First-principles data

Formula	Case	Method	Remark	TS bond length of the reacting H–O pair [angstrom]	TS bond length of the reacting O–C pair [angstrom]	TS bond length of the reacting C–H pair [angstrom]
SiOCH model surface of methylated a-SiO2 (2.8 Si-CH3/nm², 1.4 OH/nm²)	reaction C-H* + RuO4 → C-(RuO4·H)* at a full inhibitor layer of butyl(dimethylamino)dimethylsilane (bound by SiMe2(nBu)(NMe2) + H* → SiC6H15* + C2H7N; 0.7 per nm²), 1.45 nm² surface unit cell	r²SCAN+rVV10	one patch of a glass that a learned potential made; the slab may have a lower form	1.14	2.31	1.45